r2SCAN+rVV10 run on freestanding (011)-oriented Hf0.5Zr0.5O2 thin film 8 cation layers thick, cut from the ferroelectric orthorhombic Pca2_1 phase, polar axis c, Hf and Zr in alternate planes, with 2 × (F⁻ added on the positive face and O replaced by F on the negative face) per 37 Å² cell, faces named by its polarization as cut (remark: not checked against measurements; the film left that phase as it relaxed, and what it became depends on the search) finished: out-of-plane distance between metal-ion layers 7 and 8, numbered from the positively poled face = 1.519 angstrom